[optB88-vdW//rev-vdW-DF2] H2O2(ads) → 2 OH(ads) on Ir(111) with 9.7 preadsorbed O atoms per nm², periodic surface cell of 1.03 square nanometres (remark: the same calculation in rev-vdW-DF2 missed its lab check on clean surfaces' barriers; a structure isn't fully relaxed; the layer rearranges into a higher form than its reference, and a lower one may exist; the search may have missed a lower arrangement of the layer; any barrier to entering the layer is left out): saddle-point energy with respect to the gaseous reactant = -0.21 eV
[rev-vdW-DF2] the reaction Si2Cl6* → SiCl2SiCl3* + Cl* on Si-terminated NbSi2(10-12) precovered with 5.2 Br per nm², 1.53 nm² cell (remark: this method missed its lab check on clean surfaces' barriers; DFT didn't follow the whole path): saddle-point energy with respect to the gaseous reactant = 0.39 eV
[rev-vdW-DF2] the reaction Mo((CH3)3CN)2(N(CH3)2)2* → Mo((CH3)3CN)2(CH3NCH2)(N(CH3)2)* + H* on Mo(321) precovered with 5.4 CH3 per nm², 1.67 nm² cell (remark: this method missed its lab check on clean surfaces' barriers; the barrier may be far too high, as the path may not begin at the reactant's lowest pose; the layer rearranges into a higher form than its reference, and a lower one may exist; the search may have missed a lower arrangement of the layer): saddle-point energy with respect to the gaseous reactant = -0.60 eV
[r2SCAN+rVV10//rev-vdW-DF2] the reaction Ni(EtCp)2* → Ni(cyclo[C(CHCH3)CHCHCHCH])(EtCp)* + H* on Ni/Si-terminated NiSi(111) precovered with 5.2 Cl per nm², 1.54 nm² cell (remark: the same calculation in rev-vdW-DF2 missed its lab check on clean surfaces' barriers; the layer rearranges into a higher form than its reference, and a lower one may exist; the search may have missed a lower arrangement of the layer; any barrier to entering the layer is left out): saddle-point energy with respect to the gaseous reactant = -0.31 eV
[optB88-vdW//rev-vdW-DF2] reaction Ru(hfac)2(CO)2* → Ru(CF3C(O)CC(CF3)O)(hfac)(CO)2* + H* on Ru(0001) precovered with 12.6 Si per nm², 1.59 nm² cell, hfac: hexafluoroacetylacetonate (remark: the same calculation in rev-vdW-DF2 missed its lab check on clean surfaces' barriers; the layer has a lower arrangement that the search missed; the layer rearranges into a lower form than its reference; the search may have missed a lower arrangement of the layer): saddle-point energy with respect to the gaseous reactant = -0.69 eV
[optB88-vdW//rev-vdW-DF2] reaction ScCp2Cl* → ScCp2* + Cl* on Al/Sc-terminated Al3Sc(111) precovered with 10.3 H per nm², periodic surface cell of 2.03 square nanometres (remark: the same calculation in rev-vdW-DF2 missed its lab check on clean surfaces' barriers; any barrier to entering the layer is left out): saddle-point energy with respect to the gaseous reactant = -0.79 eV
[RPBE//rev-vdW-DF2] Al(C2H5)3* dissociation to Al(C2H5)2* + C2H5* on the Al termination of θ-CuAl2(001) at a precoverage of 6.2 I atoms nm⁻², periodic surface cell of 1.46 square nanometres: saddle-point energy with respect to the gaseous reactant = 2.17 eV
[r2SCAN+rVV10//rev-vdW-DF2] reaction Rh(CH2CHCHCH2)(Cp)* → Rh(CH2CHCCH2)(Cp)* + H* on Rh(111) precovered with 7.6 CO per nm², periodic surface cell of 1.57 square nanometres (remark: the same calculation in rev-vdW-DF2 missed its lab check on clean surfaces' barriers; the slab's lower magnetic state isn't used): saddle-point energy with respect to the gaseous reactant = -1.90 eV, change in apparent activation energy relative to the clean surface, both measured from the gas phase = 0.79 eV
[rev-vdW-DF2] the reaction SiH3CH3* → SiH2CH3* + H* on Si-terminated tetragonal WSi2(112) precovered with 16.9 F per nm², 1.24 nm² cell (remark: this method missed its lab check on clean surfaces' barriers; the layer has a lower arrangement that the search missed; the surface itself rearranges; counts from the reactant's rearranged layer; the top may be too high, as its layer is in a higher form than the reactant's; may include a further rebuilding of the surface): saddle-point energy with respect to the gaseous reactant = 1.53 eV
[rev-vdW-DF2] surface reaction SiH3Cl_ad → SiH2Cl_ad + H_ad on Si-terminated MoSi2(112) (tetragonal phase) in the presence of 6.5 coadsorbed Br per nm², periodic surface cell of 1.24 square nanometres (remark: this method missed its lab check on clean surfaces' barriers; the layer has a lower arrangement that the search missed; the barrier may be too high, as the path starts above the reactants' lowest state; the surface itself rearranges; the layer rearranges into a higher form than its reference, and a lower one may exist): saddle-point energy with respect to the gaseous reactant = 0.63 eV
[optB88-vdW//rev-vdW-DF2] the reaction AlCl* → Al* + Cl* on Al/Rh-terminated RhAl(110) precovered with 7.9 P per nm², 1.01 nm² cell (remark: the same calculation in rev-vdW-DF2 missed its lab check on clean surfaces' barriers; the layer has a lower arrangement that the search missed; the barrier may be too high, as the path starts above the reactants' lowest state; the surface itself rearranges; counts from the reactant's rearranged layer; the top may be too high, as its layer is in a higher form than the reactant's; the search may have missed a lower arrangement of the layer): saddle-point energy with respect to the gaseous reactant = -0.17 eV, change in apparent activation energy relative to the clean surface, both measured from the gas phase = 1.83 eV
[r2SCAN+rVV10//rev-vdW-DF2] reaction Ru(Me-amd)2(CO)2* → Ru(CH3NC(CH3)NCH2)(Me-amd)(CO)2* + H* on Al-terminated RuAl(100) precovered with 1.9 Me-amd per nm², 1.61 nm² cell, Me-amd: N,N'-dimethylacetamidinate (remark: the same calculation in rev-vdW-DF2 missed its lab check on clean surfaces' barriers; any barrier to entering the layer is left out): saddle-point energy with respect to the gaseous reactant = -0.63 eV
[RPBE//rev-vdW-DF2] elementary step SiH2I2* → SiHI2* + H* on the Si termination of TaSi2(10-12) at 9.2 nm⁻² Cl precoverage, periodic surface cell of 1.53 square nanometres (remark: the layer has a lower arrangement that the search missed; the surface itself rearranges; counts from the reactant's rearranged layer; the top may be too high, as its layer is in a higher form than the reactant's; may include a further rebuilding of the surface; the layer is metastable): saddle-point energy with respect to the gaseous reactant = 3.24 eV
[optB88-vdW//rev-vdW-DF2] the reaction CoCp(CO)2* → Co(cyclo[CCHCHCHCH])(CO)2* + H* on Co/Si-terminated CoSi(100) precovered with 6.4 Cl per nm², 1.56 nm² cell (remark: the same calculation in rev-vdW-DF2 missed its lab check on clean surfaces' barriers; any barrier to entering the layer is left out): saddle-point energy with respect to the gaseous reactant = -0.51 eV
[optB88-vdW//rev-vdW-DF2] RhCl(CO)2(ads) → Rh(CO)2(ads) + Cl(ads) on Si-terminated RhSi(011), MnP structure with axes b < a < c, at an H precoverage of 12.6 nm⁻², periodic surface cell of 1.58 square nanometres (remark: the same calculation in rev-vdW-DF2 missed its lab check on clean surfaces' barriers; the layer rearranges into a higher form than its reference, and a lower one may exist): saddle-point energy with respect to the gaseous reactant = -1.94 eV, change in apparent activation energy relative to the clean surface, both measured from the gas phase = 1.42 eV
[rev-vdW-DF2] reaction Si2Cl6* → SiCl2SiCl3* + Cl* on Ni-terminated δ-Ni2Si(100) (axes b < a < c) precovered with 3.8 Cl per nm², periodic surface cell of 1.05 square nanometres (remark: this method missed its lab check on clean surfaces' barriers; the layer rearranges into a higher form than its reference, and a lower one may exist; any barrier to entering the layer is left out; DFT didn't follow the whole path): saddle-point energy with respect to the gaseous reactant = -0.67 eV
[RPBE//rev-vdW-DF2] SiCl(CH3)3* → SiCl(CH3)2* + CH3* on Cu(111) (remark: a lower path, on which other bonds change too, may exist; only an estimate, as no saddle converged): saddle-point energy with respect to the gaseous reactant = 2.41 eV
[RPBE//rev-vdW-DF2] reaction HCl* → Cl* + H* on Si-terminated IrSi(011) (axes b < a < c) precovered with 8.9 Cl per nm², periodic surface cell of 1.57 square nanometres (remark: any barrier to entering the layer is left out): saddle-point energy with respect to the gaseous reactant = 0.93 eV
[RPBE//rev-vdW-DF2] Co(CO)3(NO)* → Co(CO)3* + NO* on the Al/Co-terminated CoAl(110) surface with 14.3 preadsorbed Al atoms/nm², periodic surface cell of 0.91 square nanometres (remark: the surface itself rearranges; only an estimate, as no saddle converged): saddle-point energy with respect to the gaseous reactant = -0.99 eV
[optB88-vdW//rev-vdW-DF2] reaction TaH3Cp2* → TaH3(Cp)* + (Cp)* on N-terminated ε-TaN(10-11) (remark: the same calculation in rev-vdW-DF2 missed its lab check; it probably has a faster way to split): saddle-point energy with respect to the gaseous reactant = -3.07 eV
[RPBE//rev-vdW-DF2] reaction IrCl(CO)3* → IrCl(CO)2* + CO* on the Al/Ir termination of IrAl(110) precovered by Cl at 5.9 per nm², periodic surface cell of 1.02 square nanometres (remark: the surface itself rearranges; the layer rearranges into a higher form than its reference, and a lower one may exist; further bonds break past the saddle): saddle-point energy with respect to the gaseous reactant = 0.52 eV, change in apparent activation energy relative to the clean surface, both measured from the gas phase = 1.95 eV
[rev-vdW-DF2] elementary step Co(CH2CHCH2)(CO)3* → Co(CH2CHCH)(CO)3* + H* on the Si termination of CoSi2(111) at 8.1 nm⁻² Cl precoverage, periodic surface cell of 1.49 square nanometres (remark: this method missed its lab check on clean surfaces' barriers; the barrier may be too high, as the path starts above the reactants' lowest state; the layer rearranges into a higher form than its reference, and a lower one may exist): saddle-point energy with respect to the gaseous reactant = 1.59 eV
[r2SCAN+rVV10//rev-vdW-DF2] reaction Ti(CH3)2Cp2* → Ti(CH3)2(Cp)* + (Cp)* on Si-terminated C54-TiSi2(111) precovered with 8.8 Cl per nm², periodic surface cell of 1.82 square nanometres (remark: the same calculation in rev-vdW-DF2 missed its lab check on clean surfaces' barriers; the barrier may be far too high, as the path may not begin at the reactant's lowest pose; the surface itself rearranges; counts from the reactant's rearranged layer; the top may be too high, as its layer is in a higher form than the reactant's; may include a further rebuilding of the surface; a lower path may have been missed; only an estimate, as no saddle converged): saddle-point energy with respect to the gaseous reactant = 1.41 eV